Calculated properties

With r²SCAN+rVV10, we obtain for HCl on the InP(100) 2×2 reconstruction, P-dimer terminated, one H per dimer (non-dissociative adsorption, θ = 0.72 nm⁻²) a shortest nonbonded H···P distance between adsorbate H and surface P of 2.21 Å and a largest change in chlorine-hydrogen bond length on adsorption of 0.048 Å.